G0W0@ωB97X-D3(BJ)//ωB97X-D3(BJ) run on gaseous SiCl3(NMe2), name: trichloro(dimethylamino)silane (remark: not checked against measurements) finished: ionization energy of occupied level 15, counted from the highest, degenerate levels grouped = 21.4 eV, ionization energy of occupied level 16, counted from the highest, degenerate levels grouped = 23.5 eV, ionization energy of occupied level 17, counted from the highest, degenerate levels grouped = 25.3 eV, ionization energy of occupied level 18, counted from the highest, degenerate levels grouped = 26.2 eV, ionization energy of occupied level 19, counted from the highest, degenerate levels grouped = 28.6 eV
PBE0-D3(BJ)//ωB97X-D3(BJ) run on gas-phase reaction Hf(CH3CH(CH3)O)4 + SiH3NHSiH3 → Hf(CH3CH(CH3)O)3(N(SiH3)2) + CH3CH(CH3)OH, second reactant: a molecular model of an imide bridge; surface modeled: silicon nitride (remark: not checked against measurements) finished: molar reaction enthalpy ΔrH at T = 298 K = 35.2 kJ/mol
DFT (PBEsol) run on P42/nmc HfO₂ with S replacing 3.12% of the anions, stress-free, Hf32O62S2 cell (remark: the same calculation in r2SCAN+rVV10 missed its lab check; the tetragonal cell is distorted, and is tetragonal only on average) finished: one third of the trace of the static dielectric tensor at fixed strain = 30.5, minimum principal value of the static relative permittivity tensor at fixed strain = 24.9, intermediate principal static dielectric constant at constant strain = 30.8, largest principal static εr at constant strain = 35.7
DFT (r2SCAN) run on tungsten carbide WC (P-6m2, No. 187), isolated 0.71 nm thick (0001) slab, 5 atomic layers, both faces W-terminated, with 6.8 H atoms/nm² adsorbed in an ordered layer on the top face, 300 K, current along [11-20], by projection on atomic spheres finished: ballistic conductance projected onto the H adsorbate, normalized to the total = 0.7 %, ballistic conductance projected onto layer 1 from the top (W), normalised to the total = 40.2 %, ballistic conductance projected onto layer 2 from the top (C), normalised to the total = 2.7 %, ballistic conductance projected onto layer 3 from the top (W), normalised to the total = 18.7 %, ballistic conductance projected onto layer 4 from the top (C), normalised to the total = 3.5 %, ballistic conductance projected onto layer 5 from the top (W), normalised to the total = 34.3 %
r2SCAN+rVV10 on r2SCAN geometries run on α-quartz SiO₂(0001) with 9.7 geminal silanols per nm² after substituting Cl for 9.7 OH per nm², one impact of a neutral 25 eV Ar atom, incident along the normal, aimed at a point 0.1 Å from the highest Si atom, on a line that passes 1.31 Å from Cl 1.5 Å above the top and 0.10 Å from Si at the top, slab at 0 K, at the moment of the greatest force on the projectile (remark: not checked against measurements; one trajectory, not a mean) finished: relative potential energy (reference: substrate at rest, projectile far from the surface) = 7.55 eV
PBEsol on HSE06 geometries run on anatase TiO₂ (I4₁/amd, No. 141), vanadium replacing Ti, charge 0, spin 1/2, about Cs symmetry, nucleus: O with 1 V at 1.87 Å and 2 Ti at 1.97 to 1.98 Å, 1.87 Å from the atom with the most spin finished: isotropic part of the ¹⁷O hyperfine tensor = 2.46 MHz, anisotropic part b of the ¹⁷O hyperfine interaction (A∥ = a_iso + 2b) = -3.08 MHz, ¹⁷O CQ = 0.52 MHz, site spin magnetisation (Voronoi-cell integration) = -0.006 electrons
r2SCAN+rVV10 run on Si0.5Ge0.5(100)-(2×1), with one H on each dimer atom, etch step F2(g) → 2 F (together on its neighbour Si), with the surface's Ge-Si and Si-H parted, and Ge-H formed (the first reaction of F2 near the Ge-Si dimer bond of (*Si)2(*SiH)GeH), at a site where one Ge atom starts bonded to H at 1.54, Si at 2.40, Si at 2.41, Si at 2.44 Å, 1.22 nm² cell (remark: this method missed its lab check on barriers; another bond may react more easily; no saddle was found; one random arrangement of the alloy) finished: ΔE‡ relative to the initial state = 0.00 eV
hybrid DFT (HSE06) run on Si vacancy with added 2 H near the interface of HfO₂ on Si(001), 3.1 Å into the Si from interface 1, the upper (001) face of Si against HfO2 (remark: one site in one model; the passivant doesn't stay bonded at the defect; includes a wider rearrangement of the stack; its rebonding leaves an atom further out short of a bond; its depth differs with its charge; this method missed its lab check) finished: +4/0 trap level above the silicon valence band edge = 0.28 eV
optB88-vdW//rev-vdW-DF2 run on reaction Rh(EtCp)(chd)(g) + 69/2 O3(g) → Rh(s) + 13 CO2(g) + 69/2 O2(g) + 17/2 H2O(g), chd: 1,3-cyclohexadiene (remark: this method missed its lab check, putting depositions too far uphill) finished: ΔEel for the reaction = -118.72 eV, Gibbs free energy of reaction at 200 °C and 1 bar partial pressure of each gas = -132.40 eV, Gibbs free energy of reaction at 300 °C and 1 bar partial pressure of each gas = -135.38 eV, Gibbs free energy of reaction at 400 °C and 1 bar partial pressure of each gas = -138.29 eV
DFT (r2SCAN) run on Zr-for-Al substitution at the (211) twin boundary in θ-CuAl₂, substituting for Al 4.0 Å from the boundary plane, one solute atom per 0.74 nm² (remark: not checked against measurements) finished: E_seg vs. substitutional solute in bulk CuAl₂ (E_seg < 0: segregation favored) = 0.05 eV
harmonic transition-state theory on RPBE//rev-vdW-DF2 run on reaction Ir(MeCp)(cod)* → Ir(cod)* + (MeCp)* on Ir(111) precovered with 5.0 O per nm², 1.61 nm² cell, cod: 1,5-cyclooctadiene (remark: the barrier may be too high, as the path starts above the reactants' lowest state; any barrier to entering the layer is left out; the saddle is mainly another motion than the bond's breaking; may be too fast, as any rise to the separated fragments isn't counted) finished: log10 of the unblocked reaction probability per gas-surface encounter at 300 °C (no blocking by the layer) = -23.0
DFT (r2SCAN) run on aluminum nitride AlN (F-43m, No. 216) finished: unit-cell parameter a = 4.367 angstrom; vs lab value: a = 4.38 Å (zincblende)
r2SCAN+rVV10 run on amorphous InGaZnO₄ surface with 6.9 OH groups per square nanometer, reaction O-InEt2* + H2O → O-InEt(OH)* + C2H6 (co-reactant's ligand exchange; following O-H* + InEt3 → O-InEt2* + C2H6; the grafted In is bonded to two O of the surface), 1.16 nm² cell (remark: one patch of a glass that a learned potential made; other bonds change too) finished: ZPVE correction to ΔE‡ referenced to the adsorbed reactants = -0.13 eV, ZPE(TS) − ZPE(separated reactants) = -0.03 eV, ΔZPVE from isolated reactants to isolated products = 0.06 eV
r2SCAN on r2SCAN+rVV10 geometries run on bixbyite-phase Y₂O₃(111) after hydroxylation, with 3.1 OH/nm² in bridging positions, surface O atom (bonded to 3 Y, and to Mo of the adsorbate; 0.5 Å below the adsorbate-free surface's top heavy atom) beside reacted MoO2Cl2 (split into ClMoO2 (on O and Y) and Cl (on Y)), coverage 0.52 per nm² (remark: other products may be lower) finished: O Bader charge (ground state) = -1.35 e, Bader atomic charge q(O) in the core-hole final state, hole charge counted = -0.84 e
harmonic transition-state theory on r2SCAN+rVV10//rev-vdW-DF2 run on reaction Al(CH3CH(CH2)CH3)(Me-amd)* → Al(Me-amd)* + CH3CH(CH2)CH3* on Al/Cu-terminated η2-CuAl(001) (axes b < c < a), Me-amd: N,N'-dimethylacetamidinate (remark: the same calculation in rev-vdW-DF2 missed its lab check on barriers; a much lower path may exist) finished: log10 kf(200 °C) in s⁻¹ = -1.4, log10 kf(300 °C) in s⁻¹ = 1.8, log10 kf(400 °C) in s⁻¹ = 4.0, log10 of the site-normalized backward rate constant in s⁻¹ at unit coverages, 300 °C = 8.3
hybrid DFT (HSE06) run on ZrSiO₄ (I4₁/amd, No. 141), Re replacing Si (remark: spin-orbit coupling matters here, and is left out; less sure for a partly filled d or f shell; the host's gap may be too narrow) finished: transition level ε(3+/2+) measured from the VBM = 1.57 eV, transition level ε(3+/2+) measured down from the CBM = 4.89 eV, transition level ε(2+/+) measured from the VBM = 2.48 eV, transition level ε(2+/+) measured down from the CBM = 3.98 eV, transition level ε(+/0) measured from the VBM = 3.73 eV, transition level ε(+/0) measured down from the CBM = 2.73 eV
DFT (r2SCAN) run on Hf₀.₅Zr₀.₅O₂ (polar orthorhombic Pca2₁) doped with Ho on 12.5% of the cation sublattice and charge-balanced by vacancies on 3.12% of O sites, stress-free, one quasi-random Hf14Zr14Ho4O62 cell finished: one third of the trace of the static dielectric tensor at fixed strain = 24.7, εa at fixed strain (static, long axis) = 20.8, εb at fixed strain (static) = 24.8, polar-axis (c) static dielectric constant, strain-clamped = 28.4
HSE06-D3//r2SCAN+rVV10 run on CHF₃ adsorbate on bixbyite In₂O₃(111) bearing 3.4 bridging F per nm² from fluorination, coverage 0.56 per nm², intact (remark: not checked against measurements) finished: energy of adsorption, negative when adsorption is favorable = -0.44 eV
r2SCAN+rVV10 on r2SCAN geometries run on TiN(100) with 2 O substituted for each N at 8.4 per nm², from the bare surface, recoil ejection of O from the surface, kick along the outward normal to the O atom, which has 3 O-Ti bonds to the surface and lies 0.21 Å below the highest atom, 0.71 nm² cell at 0 K (remark: not checked against measurements) finished: energy to remove a neutral O atom to infinity without relaxation = 9.25 eV
r2SCAN molecular dynamics run on Si(100)-2×1 fully covered by H-Si-Si-H dimers, one impact of a neutral 5 eV H atom, incident along the normal, aimed at a point 0.1 Å from the highest Si atom, on a line that passes 0.58 Å from H 1.4 Å above the top and 0.10 Å from Si at the top, slab at 0 K, depths below the host's highest atom, negative above it (remark: one trajectory, not a mean) finished: depth of the projectile at t = 11.9 fs = -1.03 angstrom, depth of the projectile at t = 14.9 fs = -1.25 angstrom, depth of the projectile at t = 22 fs = -1.86 angstrom, depth of the projectile at t = 29.4 fs = -2.47 angstrom, depth of the projectile at t = 36.9 fs = -3.11 angstrom, depth of the projectile at t = 44.8 fs = -3.76 angstrom
r2SCAN+rVV10 run on monoclinic As2Se3 (P21/c), Pd on As's site, on the 4e site with 3 Se neighbours at a mean 2.42 Å (remark: the spin is unsure) finished: number of unpaired spins in charge state +1 = 0.0, number of unpaired spins in charge state 0 = 1, number of unpaired spins in charge state -3 = 0.0, Pd site-projected magnetic moment inside the PAW augmentation sphere, defect charge 0 = 0.31 μB
RPBE//rev-vdW-DF2 run on reaction AlHCl* → AlH* + Cl* on Al-terminated D023-ZrAl₃(110) (remark: this method puts whole depositions too far uphill) finished: reaction energy E_rxn, non-interacting separate adsorbates = 0.04 eV
B3LYP-D4/C-PCM run on HF-mediated Si–O bond scission in the SiO₂ model cluster Si(OH)₂F-OSiH₃ in water, 4 further explicit waters, etchant at 1 mol/L, associative path (remark: this method missed its lab check) finished: G(top) − G(bottom) at 25 °C for the two points that set the ωB97M-V barrier = 48.4 kJ/mol
DFT (r2SCAN) run on wurtzite-phase Al₀.₇₅Sc₀.₂₅N in which phosphorus occupies 4.17% of the anion positions, stress-free, one quasi-random Al36Sc12P2N46 cell, lowest unconstrained path found for polarization reversal in 48 formula units (remark: not checked against measurements) finished: polarisation switching barrier = 74.9 meV per formula unit
DFT (r2SCAN) run on 4H-SiC (P63mc), interstitial C next to interstitial C, in its lowest form at each charge (remark: not checked against measurements) finished: relaxation volume of the defect with charge +2, electron chemical potential at the VBM = 19.8 Å3, relaxation volume in charge state +2 with the Fermi level at the conduction band minimum = 20.5 Å3, dΔE_f/dε for (001) in-plane biaxial strain (positive in tension), q = +2, εF = 0 at the VBM = -773 meV/%, dE_f/dε for uniaxial stress ∥ [100] (ε > 0 in tension, q = +2, EF = E_VBM, min. over orientations) = -414 meV/%, formation energy change per unit tensile strain under [100] uniaxial stress, highest value over orientations, q = +2, EF at the valence band maximum = -98 meV/%
DD-r2SCAN run on alpha-Al₂O₃ (R-3c, No. 167), La-Zr pair (La_Al–Zr_Al), in its lowest form at each charge (remark: not checked against measurements) finished: relaxation volume of the defect with charge +1, electron chemical potential at the VBM = 28.8 Å3, relaxation volume in charge state +1 with the Fermi level at the conduction band minimum = 36.8 Å3, dΔE_f/dε for (001) in-plane biaxial strain (positive in tension), q = +1, εF = 0 at the VBM = -896 meV/%, linear coefficient of E_f(ε) for uniaxial stress in the [100] direction, ε > 0 in tension, charge state +1, εF at the VBM = -316 meV/%
r2SCAN+rVV10 run on amorphous SiO2 with one OH group to six Si (modelled as Si36O75H6), reaction Si-OH + H2S → Si-SH + H2O of one molecule with one Si-OH bond, at one 1.61 Å bond picked for a low transition state, with the attacked Si bonded to 4 O, and the leaving O to 1 H and 1 Si at an angle of 125° to the bond, in the product (remark: the glass is a bond-switching model) finished: distance between the attacked Si and the S of the molecule = 2.09 angstrom
hybrid DFT (HSE06) run on Ti_Mo point defect in 1L Janus MoSSe (2H), free-standing (remark: such sites, shapes and spins missed their lab check) finished: separation between the Ti atom and its closest neighbour, S, for q = +1 = 2.39 angstrom, Bader charge on Ti (q = +1) = 1.69 e, separation between the Ti atom and its closest neighbour, S, for q = 0 = 2.39 angstrom, Bader charge on Ti (q = 0) = 1.68 e, overall spin moment when the charge is -1 = 1 μB, separation between the Ti atom and its closest neighbour, S, for q = -1 = 2.37 angstrom
CCSD(T)//ωB97X-D3(BJ) run on gas-phase ion-pair formation e⁻ + MoO2Cl(NMe2) → MoO2Cl⁻ + NMe2⁺ (rearranged) + e⁻ (remark: not checked against measurements; some of this molecule's thresholds have a large triples correction; a ground state's spin is unsure) finished: Eth (thermochemical, 0 K) = 7.10 eV
G₀W₀@r2SCAN + r2SCAN relaxation energies run on ceria (CeO₂) (Fm-3m, No. 225), Au replacing Ce (remark: spin-orbit coupling matters here, and is left out; less sure for a partly filled d or f shell; r2SCAN misplaces the host's 4f levels; a lower state may be missing; the host's gap may be too narrow; not converged with the cell's size; not checked against measurements) finished: transition level ε(2-/3-) measured from the VBM = 3.08 eV
r2SCAN+rVV10 run on bare wurtzite ZnO(10-10), S atom (bonded to H and C, and to Zn of the surface) of intact adsorbed EtSH, coverage 0.75 per nm² (remark: at best metastable, as a reacted form is lower) finished: sulfur–hydrogen bond length = 1.35 angstrom, sulfur–carbon bond length = 1.83 angstrom, adsorbate–substrate bond distance d(S–Zn) = 2.39 angstrom, height above the topmost non-hydrogen atom of the adsorbate-free surface = 2.1 angstrom
hybrid DFT (HSE06) run on monoclinic HfO₂ (P2₁/c, No. 14), Sr-Li pair (Sr_Hf–Liᵢ), charge 0, spin 1/2, about C1 symmetry, nucleus: Hf with 7 O at 1.96 to 2.26 Å, 2.26 Å from the atom with the most spin (remark: this charge is never the stable one; the isotropic part lacks core polarization) finished: smallest-magnitude principal value of the ¹⁷⁷Hf hyperfine tensor = -18.5 MHz, ¹⁷⁷Hf principal hyperfine coupling constant (middle by magnitude) = -19.0 MHz, hafnium-177 hyperfine interaction tensor eigenvalue farthest from zero = -21.4 MHz